Relaxed structures from a DFT study of CoCp2 adsorbed on bare Ir(111)

They can include metastable forms and reference structures, such as a clean host or a free molecule. Learned potentials proposed many of the starting structures, and made any amorphous part.

A slab (C10CoH10Ir64, net moment 0.8 μB), relaxed in r2SCAN+rVV10 with the first 32 atoms held:
85
Lattice="10.8437 0 0 -5.4218 9.3909 0 0 0 28" pbc="T T F"
Ir 0 1.565 5
Ir 2.711 1.565 5
Ir 5.422 1.565 5
Ir 8.133 1.565 5
Ir -1.355 3.913 5
Ir 1.355 3.913 5
Ir 4.066 3.913 5
Ir 6.777 3.913 5
Ir -2.711 6.261 5
Ir 0 6.261 5
Ir 2.711 6.261 5
Ir 5.422 6.261 5
Ir -4.066 8.608 5
Ir -1.355 8.608 5
Ir 1.355 8.608 5
Ir 4.066 8.608 5
Ir 1.355 0.783 7.213
Ir 4.066 0.783 7.213
Ir 6.777 0.783 7.213
Ir 9.488 0.783 7.213
Ir 0 3.13 7.213
Ir 2.711 3.13 7.213
Ir 5.422 3.13 7.213
Ir 8.133 3.13 7.213
Ir -1.355 5.478 7.213
Ir 1.355 5.478 7.213
Ir 4.066 5.478 7.213
Ir 6.777 5.478 7.213
Ir -2.711 7.826 7.213
Ir 0 7.826 7.213
Ir 2.711 7.826 7.213
Ir 5.422 7.826 7.213
Ir 5.429 0.011 9.392
Ir -1.353 2.348 9.386
Ir 1.37 2.344 9.385
Ir 4.088 2.347 9.406
Ir 6.777 2.358 9.403
Ir -2.708 4.7 9.403
Ir 0.005 4.698 9.384
Ir 2.738 4.681 9.415
Ir 5.431 4.678 9.43
Ir -1.36 7.042 9.391
Ir 1.358 7.04 9.392
Ir 4.076 7.035 9.384
Ir 6.771 7.035 9.416
Ir -5.403 9.381 9.406
Ir -2.708 9.389 9.406
Ir 2.721 9.387 9.387
Ir 2.685 1.567 11.541
Ir 2.686 6.287 11.55
Ir -1.328 8.616 11.547
Ir 8.17 1.536 11.554
Ir 0.003 1.578 11.557
Ir -1.329 3.908 11.557
Ir 1.333 3.916 11.557
Ir 6.826 3.885 11.608
Ir -2.694 6.247 11.617
Ir -0.009 6.264 11.563
Ir 5.398 6.272 11.574
Ir -4.046 8.589 11.647
Ir 1.358 8.61 11.557
Ir 4.051 8.61 11.554
Ir 5.444 1.56 11.652
Ir 4.014 3.95 11.759
C 5.525 2.364 13.634
C 4.201 3.022 13.735
C 6.517 3.511 13.659
Co 6.509 6.553 13.671
H 1.765 0.294 13.771
C 4.355 4.436 13.871
H 3.311 2.48 14.041
H 7.472 3.292 14.135
C -3.856 8.676 14.12
C 5.796 4.733 14.179
H 5.716 1.511 14.289
H 3.562 5.067 14.256
H -1.796 7.806 14.371
H 4.782 8.719 14.515
C -2.843 7.776 14.636
C 5.743 8.264 14.714
H 5.906 4.764 15.273
C -3.444 6.89 15.544
C 5.996 7.19 15.583
H -2.944 6.102 16.086
H 5.251 6.67 16.166

A slab (C10CoH10Ir64, net moment 1.2 μB), relaxed in r2SCAN+rVV10 with the first 32 atoms held:
85
Lattice="10.8437 0 0 -5.4218 9.3909 0 0 0 28" pbc="T T F"
Ir 0 1.565 5
Ir 2.711 1.565 5
Ir 5.422 1.565 5
Ir 8.133 1.565 5
Ir -1.355 3.913 5
Ir 1.355 3.913 5
Ir 4.066 3.913 5
Ir 6.777 3.913 5
Ir -2.711 6.261 5
Ir 0 6.261 5
Ir 2.711 6.261 5
Ir 5.422 6.261 5
Ir -4.066 8.608 5
Ir -1.355 8.608 5
Ir 1.355 8.608 5
Ir 4.066 8.608 5
Ir 1.355 0.783 7.213
Ir 4.066 0.783 7.213
Ir 6.777 0.783 7.213
Ir 9.488 0.783 7.213
Ir 0 3.13 7.213
Ir 2.711 3.13 7.213
Ir 5.422 3.13 7.213
Ir 8.133 3.13 7.213
Ir -1.355 5.478 7.213
Ir 1.355 5.478 7.213
Ir 4.066 5.478 7.213
Ir 6.777 5.478 7.213
Ir -2.711 7.826 7.213
Ir 0 7.826 7.213
Ir 2.711 7.826 7.213
Ir 5.422 7.826 7.213
Ir 0.001 0.003 9.388
Ir 2.715 0.008 9.398
Ir 5.433 0.002 9.384
Ir 8.139 0.02 9.412
Ir 1.343 2.341 9.409
Ir 4.075 2.342 9.4
Ir 6.793 2.357 9.405
Ir 9.482 2.351 9.435
Ir -2.692 4.679 9.41
Ir 0.01 4.684 9.406
Ir 2.715 4.684 9.39
Ir 5.441 4.686 9.392
Ir -4.059 7.04 9.385
Ir -1.349 7.035 9.384
Ir 1.363 7.035 9.383
Ir 4.073 7.039 9.392
Ir 5.407 1.54 11.543
Ir 4.081 3.926 11.545
Ir 0.015 1.54 11.593
Ir 2.71 1.57 11.596
Ir 1.366 3.918 11.619
Ir 6.785 3.93 11.641
Ir -1.357 3.961 11.624
Ir -2.717 6.305 11.553
Ir 0.011 6.277 11.559
Ir 2.708 6.252 11.56
Ir 5.426 6.261 11.558
Ir -4.063 8.595 11.555
Ir -1.341 8.6 11.561
Ir 1.352 8.582 11.557
Ir 4.083 8.573 11.551
Ir 8.139 1.497 11.752
C 7.464 3.592 13.631
C 7.382 2.114 13.719
Co 0.756 2.523 13.726
C -1.891 3.89 13.668
H 3.746 1.661 13.781
C 8.686 1.547 13.862
H 6.47 1.605 14.018
H -1.616 4.826 14.15
C -1.206 2.656 14.202
H 8.841 0.547 14.252
C 2.84 1.911 14.323
H 6.814 4.171 14.29
H 2.998 4.138 14.548
H -3.512 9.309 14.661
C 2.483 3.222 14.794
C 1.925 0.977 14.87
H -1.151 2.727 15.296
C 1.018 1.692 15.674
C 1.374 3.081 15.651
H 0.189 1.258 16.213
H 0.871 3.878 16.179

A slab (C10CoH10Ir64), relaxed in rev-vdW-DF2 with the first 32 atoms held:
85
Lattice="10.9141 0 0 -5.4571 9.4519 0 0 0 28.182" pbc="T T F"
Ir 0 1.575 5.033
Ir 2.729 1.575 5.033
Ir 5.457 1.575 5.033
Ir 8.186 1.575 5.033
Ir -1.364 3.938 5.033
Ir 1.364 3.938 5.033
Ir 4.092 3.938 5.033
Ir 6.821 3.938 5.033
Ir -2.729 6.302 5.033
Ir 0 6.302 5.033
Ir 2.729 6.302 5.033
Ir 5.457 6.302 5.033
Ir -4.092 8.664 5.033
Ir -1.364 8.664 5.033
Ir 1.364 8.664 5.033
Ir 4.092 8.664 5.033
Ir 1.364 0.788 7.26
Ir 4.092 0.788 7.26
Ir 6.821 0.788 7.26
Ir 9.55 0.788 7.26
Ir 0 3.15 7.26
Ir 2.729 3.15 7.26
Ir 5.457 3.15 7.26
Ir 8.186 3.15 7.26
Ir -1.364 5.514 7.26
Ir 1.364 5.514 7.26
Ir 4.092 5.514 7.26
Ir 6.821 5.514 7.26
Ir -2.729 7.877 7.26
Ir 0 7.877 7.26
Ir 2.729 7.877 7.26
Ir 5.457 7.877 7.26
Ir -1.362 2.363 9.446
Ir 1.377 2.36 9.446
Ir 0.005 4.729 9.444
Ir -1.369 7.09 9.449
Ir 4.103 7.083 9.444
Ir 2.737 9.448 9.445
Ir 5.462 0.011 9.454
Ir 4.112 2.363 9.469
Ir 6.819 2.374 9.463
Ir -2.726 4.732 9.464
Ir 2.756 4.711 9.477
Ir 5.466 4.714 9.497
Ir 1.365 7.086 9.451
Ir 6.817 7.082 9.481
Ir -5.437 9.441 9.469
Ir -2.73 9.448 9.47
Ir 8.222 1.544 11.628
Ir 0.002 1.59 11.631
Ir 2.7 1.577 11.618
Ir -1.337 3.934 11.631
Ir 1.343 3.942 11.634
Ir -0.012 6.306 11.638
Ir 2.702 6.328 11.625
Ir -1.339 8.672 11.625
Ir 1.365 8.665 11.632
Ir 4.073 8.669 11.627
Ir 5.478 1.571 11.725
Ir 6.873 3.908 11.676
Ir -2.71 6.278 11.703
Ir 5.426 6.312 11.655
Ir -4.072 8.65 11.74
Ir 4.043 3.976 11.834
C 5.572 2.388 13.716
C 6.573 3.53 13.736
Co 6.577 6.613 13.715
C 4.248 3.054 13.823
H 1.677 0.378 13.909
C 4.414 4.473 13.953
H 3.354 2.515 14.145
C -3.957 8.772 14.136
H 7.536 3.308 14.213
C 5.863 4.767 14.24
H 3.623 5.115 14.347
H 5.766 1.526 14.372
H -1.866 7.962 14.454
H 4.724 8.696 14.472
C -2.926 7.896 14.691
C 5.707 8.28 14.692
H 5.998 4.827 15.337
C -3.512 6.999 15.607
C 5.983 7.232 15.598
H -2.986 6.24 16.181
H 5.238 6.691 16.176

A slab (C10CoH10Ir64, net moment 0.8 μB), relaxed in vdW-DF2 with the first 32 atoms held:
85
Lattice="11.2731 0 0 -5.6365 9.7628 0 0 0 29.1088" pbc="T T F"
Ir 0 1.627 5.198
Ir 2.818 1.627 5.198
Ir 5.637 1.627 5.198
Ir 8.455 1.627 5.198
Ir -1.409 4.068 5.198
Ir 1.409 4.068 5.198
Ir 4.227 4.068 5.198
Ir 7.045 4.068 5.198
Ir -2.818 6.509 5.198
Ir 0 6.509 5.198
Ir 2.818 6.509 5.198
Ir 5.637 6.509 5.198
Ir -4.227 8.949 5.198
Ir -1.409 8.949 5.198
Ir 1.409 8.949 5.198
Ir 4.227 8.949 5.198
Ir 1.409 0.814 7.499
Ir 4.227 0.814 7.499
Ir 7.045 0.814 7.499
Ir 9.864 0.814 7.499
Ir 0 3.254 7.499
Ir 2.818 3.254 7.499
Ir 5.637 3.254 7.499
Ir 8.455 3.254 7.499
Ir -1.409 5.695 7.499
Ir 1.409 5.695 7.499
Ir 4.227 5.695 7.499
Ir 7.045 5.695 7.499
Ir -2.818 8.136 7.499
Ir 0 8.136 7.499
Ir 2.818 8.136 7.499
Ir 5.637 8.136 7.499
Ir -1.412 2.445 9.749
Ir 1.42 2.444 9.747
Ir 2.82 9.761 9.747
Ir 2.822 0.001 9.762
Ir 5.641 0.02 9.76
Ir 4.249 2.446 9.778
Ir 7.038 2.458 9.774
Ir -2.824 4.889 9.775
Ir 0.002 4.886 9.751
Ir 2.852 4.865 9.797
Ir 5.642 4.869 9.817
Ir -1.418 7.319 9.758
Ir 1.407 7.32 9.758
Ir 4.234 7.311 9.751
Ir 7.033 7.303 9.778
Ir -5.625 9.755 9.762
Ir 0.002 1.638 12.01
Ir 2.779 1.616 11.989
Ir 8.5 1.587 12.002
Ir -1.382 4.066 12.013
Ir 1.38 4.071 12.016
Ir -0.017 6.516 12.018
Ir 2.79 6.547 12.007
Ir -4.213 8.942 12.037
Ir -1.39 8.958 12.002
Ir 1.405 8.955 12.013
Ir 4.211 8.956 12.007
Ir 5.653 1.62 12.127
Ir 7.111 4.021 12.086
Ir -2.815 6.501 12.099
Ir 5.618 6.542 12.069
Ir 4.15 4.123 12.253
C 5.728 2.475 14.166
C 6.747 3.611 14.193
C 4.407 3.148 14.309
Co 6.8 6.736 14.256
H 1.896 0.07 14.485
C 4.576 4.555 14.47
H 3.513 2.61 14.596
H 7.698 3.374 14.663
C 6.037 4.842 14.735
H 5.92 1.608 14.801
H 3.796 5.193 14.864
C -3.941 8.91 15.002
H -1.905 7.987 15.199
H 5.122 8.993 15.338
C -2.955 7.958 15.441
C 6.064 8.499 15.517
H 6.183 4.884 15.821
C -3.602 6.995 16.252
C 6.267 7.327 16.289
H -3.13 6.163 16.75
H 5.501 6.79 16.824
